Computed values

BaRu2GeAs (#107); r2SCAN; theoretical density: 7.640 g cm⁻³; mean nearest-neighbour distance: 2.631 Å; cell parameter a: 4.279 Å; c-axis length: 11.56 Å; average distance from the Ba site to its 22 nearest neighbors: 3.724 Å
ordered CdS0.6Se0.4 (#71); HSE06 (remark: doubtful: it includes the strain energy of another functional's geometry); formation energy from the elements: -0.63 eV atom⁻¹
SrCr2Sb2 (#164); PBEsol+DMFT; maximum long-time d-shell magnetic moment in the paramagnetic phase: 4.133 Bohr magnetons; largest instantaneous d-shell magnetic moment: 4.263 Bohr magnetons
Mo6CuAl (#200); vdW-DF-cx (remark: doubtful); average DOS within approximately ±0.2 eV of the Fermi level: 0.626 states/eV per atom